Calculated properties

## reaction Rh(acac)(cod)(g) + 63/2 O3(g) → Rh(s) + 11 CO2(g) + 2 CO(g) + 63/2 O2(g) + 19/2 H2O(g), acac: acetylacetonate, cod: 1,5-cyclooctadiene
r2SCAN+rVV10//rev-vdW-DF2 results
remark: this method missed its lab check, putting depositions too far uphill
electronic contribution to the reaction energy: -118.54 eV
Gibbs free energy change at 200 °C for gaseous reactants and products each at 1 bar: -133.49 eV
Gibbs free energy change at 300 °C for gaseous reactants and products each at 1 bar: -136.67 eV
Gibbs free energy change at 400 °C for gaseous reactants and products each at 1 bar: -139.77 eV